- (11-20)-oriented hexagonal Co3 Ru1 surface [P-6m2, #187], d_slab = 5.1 Å: DFT (r2SCAN) (remark: doubtful) work function 4.51 eV
- CoPt2Ni2Si4 [P3m1], (11-20) surface, 3.9 Å film: DFT (LDA) density of states within about 0.2 eV of the Fermi level 0.780 states/eV per atom
- (001)-oriented monoclinic Au1 V2 surface [C2/m, #12], d_slab = 17.7 Å: GAM work function 4.44 eV
- (001)-oriented tetragonal In1 Ni4 Sn6 surface [I-42m, #121], d_slab = 14.1 Å: DFT (r2SCAN) surface energy 0.46 J/m2
- ZrNiSi2 [Cmcm]: DFT (r2SCAN) formation energy -0.77 eV/atom
- (001)-oriented ullmannite-type IrSbSe surface [P2_13, #198], d_slab = 12.4 Å: DFT (r2SCAN) surface energy 1.19 J/m2
- cubic Li1 Lu1 Ni1 Sn1 [F-43m, #216], neutral vacant Li site, 32-site supercell: DFT (r2SCAN) mean outward shift of the defect site's first shell of neighbours -0.072 Å, largest shift of a host atom 0.159 Å
- tetragonal N2 Ni1 Y2 [I4/mmm, #139]: r²SCAN+rVV10 computed band gap 0.00 eV
- rhombohedral Ga1 O3 Ti1 [R3c, #161]: DFT-PBEsol net magnetic moment 0.20 μB/atom
- trigonal Cl1 I1 Pb1 [P3m1, #156], 2D sheet, 4-layer slab: DFT (LDA) (remark: doubtful) ionization energy 6.23 eV
- monoclinic Al2 As6 Ga3 In1 [C2, #5], substitutional Zn on the Ga site (site 1 of 2), substituted fraction x = 1/12: MACE-MPA-0 (machine-learned potential) substitution energy 0.24 eV
- tetragonal O6 Pb2 Sn1 Ti1 [I4mm, #107]: DFT-PBEsol mean electronic relative permittivity 6.835, long-wavelength refractive index (mean over directions) 2.614, birefringence (extraordinary less ordinary index) -0.036
- (100)-oriented tetragonal Ca1 Mg1 Sb1 surface [I4/mmm, #139], d_slab = 8.8 Å: DFT (LDA) density of states within about 0.2 eV of the Fermi level 0.399 states/eV per atom
- monoclinic Ba3 Ni1 O6 Zn2 [C2, #5]: hybrid DFT (HSE06) computed band gap 2.99 eV
- tetragonal Ir1 Rh2 Zn1 [I-4m2, #119]: optPBE-vdW density of states within about 0.4 eV of the Fermi level 0.808 states/eV per atom
- (100)-oriented orthorhombic La2 Pd2 Pt1 surface [Immm, #71], d_slab = 12.4 Å: hybrid DFT (HSE06) work function 3.14 eV